Simulation summary

PbAl2O5 (Cmcm) by r2SCANh => formation energy from the elements -2.31 eV atom⁻¹
Ra2CrNbO6 (P63/mmc), temperature: 300, mass of: Ra, mass: 137.3 by Boltzmann equation in r2SCAN+U, with Ra's mass set to 137.3 => average frequency-normalised phonon broadening at 300 K from Boltzmann transport in r2SCAN+U with a modified mass for one element 1.80 %, interband tunnelling share of the lattice thermal conductivity at 300 K (Boltzmann equation, r²SCAN+U, modified mass for one element) 10.93 %, proportion of heat-carrying phonon scattering caused by 4-phonon interactions at 300 K (Peierls-Boltzmann equation, r2SCAN with a Hubbard U correction, one element assigned a different mass) 4.3 %, mean free path above which phonons carry half of the heat at 300 K (Boltzmann transport equation, r²SCAN+U, altered mass for one element) 61.6 nm
In5As3S3 (Cm) by r²SCAN => formation energy from the elements -0.52 eV atom⁻¹
CrSbO4 (chromium antimonate) (I41md) by r²SCAN => volume 10.8 Å^3/atom